DFT results

interstitial N2 molecule in 2:1:3 amorphous In-Ga-Zn oxide (ratio In:Ga:Zn), void-edge site that at charge 0 holds an end-on N2 molecule, distal N not bonded to a metal, proximal N 2.48 Å from Zn, Fermi energy at the conduction band bottom, N2 gas as reference by HSE06 (remark: a learned potential made the glass; not checked against measurements; without dispersion; one site in one model) => formation energy of the defect in the 0 charge state 1.61 eV
Ir(C2H4)2Cp adsorbed on Ir(111) by RPBE//rev-vdW-DF2 (remark: the same calculation in rev-vdW-DF2 missed its lab check) => formation energy (against Ir(C2H4)2Cp(g)) 0.33 eV, E_f [reference phases: Ir(s), CH4(g), H2(g)] 12.02 eV
Ni(CH2CHCH) adsorbed on the Ni/Si-terminated NiSi(111) surface by r²SCAN+rVV10//rev-vdW-DF2 (remark: the same calculation in rev-vdW-DF2 missed its lab check) => E_f [reference phases: Ni(s), CH4(g), H2(g)] 1.87 eV
F_i in a-In-Ga-Zn-O (In:Ga:Zn = 1:1:4), at a site where it rests at charge -1 as a fluoride ion, with F bonded to Zn at 2.01 Å, In at 2.40 Å, Zn at 2.49 Å, In at 2.57 Å, Fermi level at the conduction band minimum, against ½F2 by DD-PBE0 (remark: a learned potential made the glass; not checked against measurements; one site in one model) => formation energy of the defect in the -1 charge state -3.13 eV
CH3CNHCH2/Rh(111) by RPBE//rev-vdW-DF2 (remark: the same calculation in rev-vdW-DF2 missed its lab check) => formation energy relative to CH4(g), NH3(g) and H2(g) 3.88 eV
CH3CH2C(O)CHCHCHCH adsorbed on Mo(110) by RPBE//rev-vdW-DF2 (remark: the same calculation in rev-vdW-DF2 missed its lab check) => formation energy relative to CH4(g), H2O(g) and H2(g) 6.79 eV
CH3CH2CHC on Si-terminated hexagonal MoSi2(10-11) by rev-vdW-DF2 (remark: this method missed its lab check) => ΔE_form (ref. CH4(g) and H2(g)) 3.00 eV
CH3N(CH2)CH3 on Ni-terminated δ-Ni2Si(100), axes b < a < c by rev-vdW-DF2 (remark: this method missed its lab check) => formation energy relative to CH4(g), NH3(g) and H2(g) 1.88 eV
adsorbed Ru(c-CCH2CH2CHCHCH2CH2CH)(CO)3 on Ru(0001) by optB88-vdW//rev-vdW-DF2 (remark: the same calculation in rev-vdW-DF2 missed its lab check; a ligand is bound by another atom than usual) => formation energy ΔE_f with respect to solid ruthenium and gaseous CH4, H2O and H2 10.00 eV
single N2 molecule in an interstitial position in amorphous InGaZnO4 cooled from the melt at 270 K/ps, relative to N2 gas with E_F at the conduction band minimum, for a void-adjacent site whose q = 0 configuration is N2 bound end-on to In at 2.53 Å, distal N not metal-bound by HSE06 (remark: a learned potential made the glass; not checked against measurements; without dispersion; one site in one model) => formation energy of the defect in the 0 charge state 0.60 eV
Si-terminated IrSi(011) slab (axes b < a < c) carrying adsorbed CH2N by optB88-vdW//rev-vdW-DF2 (remark: the same calculation in rev-vdW-DF2 missed its lab check) => formation energy relative to CH4(g), NH3(g) and H2(g) 1.42 eV
atomic H adsorbed on Si-terminated C49-TiSi2(021) (axes a < c < b) by rev-vdW-DF2 (remark: this method missed its lab check) => formation energy relative to H2(g) -0.41 eV
CH3CC adsorbed on the (111) facet of NiSi2 with Si as the terminating layer by RPBE//rev-vdW-DF2 (remark: the same calculation in rev-vdW-DF2 missed its lab check) => ΔE_form (ref. CH4(g) and H2(g)) 4.82 eV
TaI2 adsorbed on the (110) facet of Al3Ta with Al as the terminating layer by RPBE//rev-vdW-DF2 (remark: the same calculation in rev-vdW-DF2 missed its lab check) => E_f [reference phases: Ta(s), HI(g), H2(g)] -1.95 eV
SiH3SiH adsorbed on Co/Si-terminated CoSi2(110) by r²SCAN+rVV10//rev-vdW-DF2 (remark: the same calculation in rev-vdW-DF2 missed its lab check; some starts fell apart, so it may be short-lived) => ΔE_form (ref. SiH4(g) and H2(g)) -1.93 eV
C_i near the SiO2/4H-SiC(11-20) interface, 0.9 Å into the amorphous SiO2 from interface 1, bonded to 1 C + 2 Si at charge +2, bonded to 1 C + 2 Si at charge -2, Fermi level at the VBM of 4H-SiC, against graphite by HSE06 (remark: one site in one model; its depth differs with its charge; not checked against measurements) => formation energy, charge state +2 3.15 eV
interstitial N2 molecule in 3:1:1 amorphous In-Ga-Zn oxide (ratio In:Ga:Zn), relative to N2 gas with E_F at the conduction band minimum, for a void-adjacent site whose q = 0 configuration is N2 bound end-on to Zn at 2.47 Å, distal N not metal-bound by HISS (remark: a learned potential made the glass; not checked against measurements; without dispersion; one site in one model) => formation energy of the defect in the 0 charge state 1.35 eV
Cl on O's site in amorphous In-Ga-Zn oxide (In:Ga:Zn = 10:1:1), mean over sites, Fermi level at the conduction band minimum, against ½Cl2 and ½O2 by DD-PBE0 (remark: a learned potential made the glass; not checked against measurements; some sites trap no further electrons) => formation energy of the defect in the +1 charge state 1.68 eV
F on O's site in amorphous In-Ga-Zn oxide (In:Ga:Zn = 3:1:2), mean over sites, Fermi level at the conduction band minimum, against ½F2 and ½O2 by HSE06 (relaxed in HSE06) (remark: a learned potential made the glass; not checked against measurements; some sites trap no further electrons) => formation energy of the defect in the +1 charge state -0.98 eV
TiCp adsorbed on Al-terminated Al3Ti(110) by r²SCAN+rVV10//rev-vdW-DF2 (remark: the same calculation in rev-vdW-DF2 missed its lab check) => E_f [reference phases: Ti(s), CH4(g), H2(g)] 4.30 eV
vacant O site near the boundary between Al2O3 and Al0.25Ga0.75N(0001), 2.9 Å deep in a-Al2O3 on N-face Al0.25Ga0.75N (000-1), interface 2, 3 Al neighbours, Fermi level at the Al0.25Ga0.75N valence-band maximum, chemical potential from the O2 molecule by r2SCAN (remark: one site in one model; not checked against measurements) => formation energy, charge state +1 4.88 eV, formation energy, charge state 0 5.98 eV
BHCl/Cu(111) by RPBE//rev-vdW-DF2 (remark: the same calculation in rev-vdW-DF2 missed its lab check) => formation energy relative to BH3(g), HCl(g) and H2(g) -0.85 eV
cyclo[CH2CH2CH2CH2CH2CH] adsorbed on W(110) by RPBE//rev-vdW-DF2 (remark: the same calculation in rev-vdW-DF2 missed its lab check) => ΔE_form (ref. CH4(g) and H2(g)) 5.49 eV
fluorine-on-oxygen substitutional defect in amorphous indium-gallium-zinc oxide (In:Ga:Zn molar ratio of 1:4:1), for E_F at the conduction band minimum and ½F2 and ½O2 reservoirs, at the oxygen site formerly bound to gallium at 1.82 and 1.83 Å and zinc at 2.02 Å by HSE06 (remark: a learned potential made the glass; not checked against measurements; one site in one model; the ion has left its site, so it's more like an interstitial near a neutral vacancy) => formation energy of the defect in the -1 charge state 0.56 eV
CCHC(ads) on TiSi(210) (Si-term., b < c < a) by optB88-vdW//rev-vdW-DF2 (remark: the same calculation in rev-vdW-DF2 missed its lab check) => ΔE_form (ref. CH4(g) and H2(g)) 4.10 eV
interstitially incorporated O2 molecule in amorphous indium-gallium oxide (In:Ga molar ratio of 1:2), void-edge site that at charge 0 holds triplet O2 bound end-on to Ga, O–Ga = 2.26 Å, distal O not bonded to a metal, Fermi energy at the conduction band bottom, O2 gas as reference by HSE06 (remark: a learned potential made the glass; not checked against measurements, and a related check on crystals missed; without dispersion; one site in one model) => formation energy of the defect in the 0 charge state 1.85 eV, formation energy of the defect in the -1 charge state 0.59 eV, formation energy of the defect in the -2 charge state 0.15 eV